In-Ga-O in the amorphous phase (In:Ga at. ratio 2:1), In atom (bonded to 5 O at 2.04 to 2.19 Å), no defects, quench #6
functional: HSE06 on r2SCAN geometries
remark: such values missed their lab check, which had only other elements; a learned potential made the glass
¹¹⁵In NMR quadrupolar coupling parameter C_Q: -242 MHz

bare Ru(0001), band of the antisymmetric stretch of H bonded to Ru and Si (mixed with the symmetric stretch of H bonded to Ru and Si; bend of SiH bonded to three Ru; one mode per cell) at the reacting site before the step Cl* + SiH3* → SiH3Cl (earlier: SiH3Cl dissociates at its bond to Cl), 1.0 nm² cell
functional: GGA-PBEsol
remark: such values missed their lab check in r2SCAN+rVV10
wave number (harmonic): 773 cm-1

In-Ga-O in the amorphous phase (In:Ga at. ratio 1:5), Ga atom (bonded to 4 O; 3.68 Å from the defect) at interstitial H (charge -1; as H on metal; nearest metals Ga at 1.6 Å, Ga at 1.9 Å, Ga at 2.6 Å, Ga at 2.9 Å and Ga at 3.0 Å)
functional: LAK on r2SCAN geometries
remark: such values missed their lab check; a learned potential made the glass; usually not the lowest form at this charge
⁷¹Ga QCC (C_Q): 9.5 MHz

a-In–Ga–Zn–O with cation ratio In:Ga:Zn = 3:2:1, H atom (neighbours In at 1.77 Å (which has 4 O); nearest O at 2.64 and 2.75 Å) at an O vacancy holding one H (charge -1; as H on metal; the missing O was bonded to 2 In, 1 Ga and 1 Zn; nearest metals Ga at 1.6 Å, In at 2.1 Å, In at 2.2 Å, Zn at 2.9 Å and Zn at 3.0 Å)
functional: HSE06 on r2SCAN geometries
remark: such values missed their lab check, which had only other elements; a learned potential made the glass; it may ionize in a larger cell; metals trap two of the electrons, and in HSE06 such forms are almost never as stable as charge +1
electric quadrupole coupling constant C_Q of the ²H nucleus: 0.051 MHz
quadrupolar asymmetry: 0.03

magnesium aluminate spinel [Fd$\bar{3}$m], Mg-site Be
functional: DD-RSH-CAM
lowest stable charge state q: 0.00 e

monoclinic HfO2 [P21/c], Ba on Hf's site next to Ti on Hf's site, charge -3, spin 1/2, about C1 symmetry, nucleus: O with 1 Ti at 1.83 Å, 1 Hf at 2.03 Å and 1 Ba at 2.40 Å, 1.83 Å from the atom with the most spin
functional: HSE
atomic p spin population ρ$_{p}$ (PAW sphere): -0.019 electrons

In-Ga-O in the amorphous phase (In:Ga at. ratio 3:1), O atom (bonded to 3 In and 1 Ga; 3.43 Å from the defect) at an O vacancy holding two H (charge 0; as two H on metals; the missing O was bonded to 3 In and 1 Ga; nearest metals Ga at 2.1 Å, In at 2.2 Å, In at 2.2 Å, In at 2.3 Å and In at 3.6 Å)
functional: r²SCAN
remark: not checked against measurements; a learned potential made the glass; with the core hole its sign may differ
ΔE$_{B}$(O 1s, initial state) with respect to the pristine-film O average: 0.16 eV
defect-induced initial-state shift in the O 1s binding energy of the same atom: 0.01 eV

reaction [Hf(OH)$_{6}$]²⁻ + C$_{6}$H$_{5}$NO$_{2}$ ⇌ [Hf(C$_{6}$H$_{4}$NO$_{2}$)(OH)$_{5}$]²⁻ + H$_{2}$O in aqueous solution, ligand, in any protonation state: picolinate
functional: ωB97M-V/SMD//B3LYP-D4 with 12 explicit outer waters
remark: not checked against measurements, and ωB97M-V/SMD's mean absolute error on binding constants is 2.5 log units; a structure keeps a stray imaginary mode
log K$_{eq}$ at 25 °C: 5.6
Δ$_{r}$G° at 25 °C: -32.2 kJ/mol

hydrogen at an interstitial site near the junction of orthorhombic-phase HfO$_{2}$(100) and amorphous SiO$_{2}$, 3.5 Å on the HfO$_{2}$ (orthorhombic) side of interface 1, bonded to 1 oxygen at charge +1 but to 3 hafnium at charge -1
functional: HSE
remark: one site in one model; a metastable level; the H stays a proton, with its electrons on the stack's own atoms; this method missed its lab check
E$_{t}$ − E$_{v}$ (0/-1), a-SiO$_{2}$: 3.03 eV
(0/-1) charge transition level below the CBM of amorphous SiO$_{2}$: 4.44 eV

Ta(NtBu)(NEt2)3 adsorbed on fluorinated rutile TiO2(110), with 5.2 terminal F and 5.2 bridging F per nm², molecularly adsorbed at 0.65 per nm²
functional: HSE06-D3//r2SCAN+rVV10
remark: not checked against measurements; its spin isn't that in which it was relaxed; the program warned about an electronic state; the gap nearly closes, so it's sensitive to the cell and method; depends on the slab's thickness; the surface is metastable, as it has a lower form
electronic adsorption energy ΔE$_{ads}$, exothermic negative: -1.83 eV

H abstraction from CH$_{3}$CH$_{2}$I* to give CH$_{3}$CHI* and H* on Mo(110) bearing 1.7 PhEt per nm², 1.75 nm² cell, PhEt: ethylbenzene
functional: r2SCAN+rVV10//rev-vdW-DF2
remark: the same calculation in rev-vdW-DF2 missed its lab check on clean surfaces' barriers; the barrier may be far too high, as the path may not begin at the reactant's lowest pose; the layer rearranges into a higher form than its reference, and a lower one may exist; the search may have missed a lower arrangement of the layer; the path may rise further; any barrier to entering the layer is left out; only an estimate, as no saddle converged; further bonds break past the saddle; the top lies below the separated reactants or products
E$_{TS}$ − E(gas-phase reactant): -0.88 eV

second transition state in the aqueous cleavage of the Ge-O bond of Ge(GeH3)(OH)2-OGeH3 (a cluster model of germanium's native oxide) by H2O2 (keeping its O-O bond), 3 further explicit waters, etchant at 1 mol/L, associative path; at this point: H transfer
functional: B3LYP-D4/C-PCM
Ge–O distance to the leaving group: 1.873 Å
modulus of the imaginary frequency ω$_{i}$: 568 cm-1

a-In–Ga–Zn–O with cation ratio In:Ga:Zn = 2:1:3, Zn atom (neighbours O at 1.90, 1.91, 2.04, 2.19 and 2.43 Å; nearest metal Zn at 2.58 Å; 2.49 Å from the defect) at interstitial H (charge +1; as a hydroxyl; nearest metals Zn at 2.4 Å, Zn at 2.5 Å, In at 2.5 Å, Ga at 2.7 Å and In at 2.7 Å)
functional: r²SCAN
remark: such values missed their lab check; a learned potential made the glass; includes a lasting rearrangement of the glass
C_Q(⁶⁷Zn): 28.3 MHz
quadrupolar asymmetry: 0.67

amorphous Ga2O3, Ga atom (bonded to 5 O; 3.77 Å from the defect) at an O vacancy holding one H (charge -1; as H on metal; the missing O was bonded to 3 Ga; nearest metals Ga at 1.4 Å, Ga at 1.5 Å, Ga at 2.6 Å, Ga at 2.8 Å and Ga at 3.4 Å)
functional: HSE06 on r2SCAN geometries
remark: such values missed their lab check; a learned potential made the glass; the structure isn't a minimum in HSE06; metals trap two of the electrons
⁷¹Ga QCC (C_Q): 20.0 MHz

a-InGaZnO$_{4}$ model prepared by cooling at 270 K/ps, O atom (neighbours Ga at 1.86 Å (which has 4 O), Zn at 2.05 Å (5 O), Ga at 2.06 Å (3 O), In at 2.36 Å (5 O); 2.63 Å from the defect) at an O vacancy (charge 0; the missing O was bonded to 2 In, 1 Ga and 1 Zn; nearest metals Ga at 1.5 Å, Zn at 2.2 Å, In at 2.3 Å, In at 2.8 Å and Ga at 3.3 Å), broadened by 1 eV, energy scale aligned to the experimental peak of ZnO
functional: r2SCAN with half a core hole
remark: not checked against measurements; a learned potential made the glass
O K-edge absorption intensity at the top of peak 1 of 2 (as a cross section): 1.09 Mb
cross section at the 2nd of 2 maxima in the O K-edge NEXAFS: 0.85 Mb

isolated slab with 4 metal-atom layers built from bulk P42/nmc Hf$_{0.5}$Zr$_{0.5}$O$_{2}$ in the (001) orientation, 3.6 x 3.6 x 5.2 Å reference cell for hkl, interleaved Hf and Zr planes, top and bottom surfaces each with 2 H$_{2}$O adsorbed per 26 Å² cell
functional: r2SCAN+rVV10
remark: not checked against measurements; the bare film is only metastable; it may have no barrier to the lower form; sensitive to the arrangement of H; only metastable
ionisation potential shift relative to the clean slab (measured from the bulk valence band maximum, averaged over the two faces): -2.34 eV

tungsten disilicide [I4/mmm], interstitial N (N$_\text{i}$) diffusion
functional: r2SCAN+rVV10 on rescaled r2SCAN geometries
remark: not checked against measurements
activation energy for migration in the (001) plane neglecting zero-point energy: 0.93 eV
diffusion barrier in the (001) plane with r2SCAN zero-point correction: 0.90 eV

GeSe glass, reaction Ge-Ge + NH3 → Ge-NH2 + H-Ge of one molecule with one Ge-Ge bond, at one 2.5 Å bond picked for a low transition state, with the attacked Ge bonded to 4 Ge, and the leaving Ge to 3 Se and 1 Ge at angles of 92°, 93° and 148° to the bond
functional: rev-vdW-DF2 on r2SCAN+rVV10 geometries
remark: barely checked against measurements; a learned potential made the glass; probably about 0.2 eV too low, to judge by coupled cluster on molecules; a higher saddle may lie on the way
relative TS energy ΔE$_{TS}$ (w.r.t. the gas-phase reactant and guest-free glass): 1.43 eV
transition-state energy above the molecule's lowest state beside the bond: 0.97 eV

bixbyite In$_{2}$O$_{3}$ exposing an adsorbate-free (111) plane, Cl atom (in Cl4Ta; bonded to Ta, and to In of the surface; Cl-Ta 2.55 Å, Cl-surface In 2.51 Å) of reacted TaCl5 (split into Cl4Ta (on In and O) and Cl (on In)), coverage = 0.56/nm2
functional: r2SCAN+rVV10
remark: other products may be lower
Δz above the uppermost heavy atom of the adsorbate-free surface: 1.2 Å

zinc blende gallium arsenide, complex of As-site O and an As antisite on the Ga site, charge 0, spin 1/2, about C3v symmetry, nucleus: As with 3 Ga at 2.45 to 2.48 Å and 1 As at 2.49 Å, 2.49 Å from the atom with the most spin, mean of 3 alike
functional: HSE
remark: this charge is never the stable one; the cell is far too small for this state; the isotropic part lacks core polarization; in a test radical the isotropic part was over 25% off the all-electron value
arsenic-75 hyperfine tensor eigenvalue with the smallest absolute value: 116 MHz
⁷⁵As A-tensor principal value (second largest in magnitude): 117 MHz
arsenic-75 hyperfine tensor eigenvalue with the largest absolute value: 138 MHz

a-In–Ga–Zn–O with cation ratio In:Ga:Zn = 10:1:1, In atom (neighbours O at 2.14, 2.25, 2.25, 2.41 and 2.57 Å; H at 1.75 Å; nearest metal Zn at 3.06 Å; 1.75 Å from the defect) at an O vacancy holding one H (charge -1; as H on metal; the missing O was bonded to 4 In; nearest metals In at 2.0 Å, In at 2.5 Å, In at 2.5 Å, Ga at 2.7 Å and In at 3.2 Å)
functional: LAK on r2SCAN geometries
remark: such values missed their lab check, which had only other elements; a learned potential made the glass; it may ionize in a larger cell; metals trap two of the electrons, and in HSE06 such forms are almost never as stable as charge +1; includes a lasting rearrangement of the glass
¹¹⁵In NMR quadrupolar coupling parameter C_Q: -434 MHz
quadrupolar asymmetry: 0.29

OH-terminated Si(111) (one OH per top-layer Si), etch step (*Si)3Si(OH) + HF(g) → (*Si)2SiF(OH) + *SiH (HF breaking the Si-Si back bond), 1.15 nm² supercell
functional: HSE06-D3(BJ)//r2SCAN+rVV10 with a ωB97M-V cluster correction
remark: not checked against measurements
pre-reaction adsorption energy (negative = favorable): -0.71 eV
energy change on forming the product from the separated reactants: -0.81 eV

rock salt magnesium oxide, complex of an O vacancy and Mg-site B, charge +2, spin 1/2, about Cs symmetry, nucleus: O with 6 Mg at 2.06 to 2.17 Å, 3.67 Å from the atom with the most spin, mean of 2 alike
functional: DD-PBE0 on HSE06 geometries
¹⁷O A$_{iso}$: -16.7 MHz
A$_{dip}$(¹⁷O) (A∥ = A$_{iso}$ + 2A_dip): -2.86 MHz
eQV_zz/h at the ¹⁷O nucleus: -0.64 MHz
∫(ρ↑ − ρ↓) dV over the atom's Voronoi cell: 0.019 electrons

O$_{2}$(ads) → 2 O(ads) on Ir(211) covered with 1.8 CH$_{2}$CHCH$_{2}$ nm⁻², 1.09 nm² surface supercell
functional: rev-vdW-DF2
remark: this method missed its lab check on clean surfaces' barriers; any barrier to entering the layer is left out; no saddle was found on the path
E$_{max}$(proposed path) − E(gas-phase reactant): -2.60 eV

amorphous SiO$_{2}$ film on amorphous InGaZnO$_{4}$, In atom (bonded to 6 O at 2.03 to 2.37 Å; 3.2 Å from the defect's centre; 1.8 Å into the amorphous InGaZnO4 from the interface) at a Ga vacancy with added H (charge -2; 3.0 Å into the amorphous InGaZnO4 from the interface) in a stack
functional: PBEsol ΔSCF on HSE06 geometries
remark: atoms' shifts narrowly missed their lab check; one small model of the interface; includes a wider rearrangement of the stack
ΔBE(In 3d) vs. the interior mean of defect-free amorphous InGaZnO$_{4}$: -0.32 eV
initial-state contribution to the In 3d core-level shift relative to the mean line position inside defect-free amorphous InGaZnO$_{4}$: -0.44 eV
final-state contribution to the In 3d core-level shift relative to the mean line inside defect-free amorphous InGaZnO$_{4}$: 0.12 eV

the reaction Si3H8* → SiH3SiH2* + SiH3* on Si-terminated NiSi2(111) precovered with 8.7 Cl per nm², 1.15 nm² cell
functional: r2SCAN+rVV10//rev-vdW-DF2
remark: not checked against measurements; the surface itself rearranges; the layer rearranges into a higher form than its reference, and a lower one may exist; an adsorbed state may be short-lived
reaction energy for separately adsorbed reactants and products: 1.43 eV

decomposition of SiH$_{3}$Cl* to SiH$_{3}$* + Cl* on Co/Si-terminated CoSi(100) preloaded with 1.9 (Cp)/nm², 1.56 nm² surface supercell
functional: harmonic transition-state theory on rev-vdW-DF2
remark: this method missed its lab check on clean surfaces' barriers; the barrier may be too high, as the path starts above the reactants' lowest state
lg(k$_{rev}$/s⁻¹) at 300 °C, site-normalised, unit coverages: 6.5
log10 of the reactive sticking coefficient at 300 °C, neglecting site blocking by the layer: 0.0

sinoite (disilicon dinitride oxide), Si-site Fe, total magnetization (μB): 4 for q = 0, 5 for q = -1
functional: HISS
mass-weighted atomic displacement between the relaxed 0 and -1 charge states: 1.10 amu^½ Å
max. atomic displacement, 0/-1: 0.10 Å

MgZnSe2 [P-4m2], Mo on Mg's site, an ordered alloy, in the growth that favours it most, with chemical potentials relative to the elements of 0 eV for Mo and -1.81 eV for Mg
functional: r2SCAN+rVV10 with HSE06 band edges
remark: not checked against measurements
defect formation energy ΔH$_{D}$,q (q = +2, E$_{F}$ = E$_{V}$): -0.29 eV
defect formation energy ΔH$_{D}$,q (q = +1, E$_{F}$ = E$_{V}$): 0.91 eV
defect formation energy ΔH$_{D}$,q (q = 0, E$_{F}$ = E$_{V}$): 3.28 eV
defect formation energy ΔH$_{D}$,q (q = -1, E$_{F}$ = E$_{V}$): 5.50 eV
defect formation enthalpy with the Fermi energy at midgap: 2.38 eV

Cl on Se's site beside Cl on Se's site across the layer in free-standing monolayer 2H-WSe2
functional: dielectric-dependent range-separated hybrid r2SCAN
thermodynamically stable charge state with the Fermi level at mid-gap: 0.00 e
highest stable charge state: 2 e
minimum stable defect charge q$_{min}$: -1 e

palladium [Fm$\bar{3}$m], under [100] uniaxial tensile stress
functional: r²SCAN
remark: a lower, probably false magnetic state was set aside; past the first instability in r2SCAN
energy relative to the unstrained structure at 37.5% tensile strain: 480.3 meV atom⁻¹
energy relative to the unstrained structure at 40% tensile strain: 529.5 meV atom⁻¹
energy relative to the unstrained structure at 42.5% tensile strain: 578.5 meV atom⁻¹
energy relative to the unstrained structure at 45% tensile strain: 626.8 meV atom⁻¹

GaF3(01-12) at its fivefold site, ligand transfer F* + BCl3 → Cl* + BFCl2, which hands Cl to a top Ga atom (originally bonded to 5 F; already with 1 Cl in place of as many F), 2.01 nm² cell
functional: RPBE//r2SCAN+rVV10
remark: not checked against measurements; other bonds change too; the ligand ends on another atom
net reaction energy including product desorption, relative to the separated reactants: -0.95 eV
product desorption energy: -1.00 eV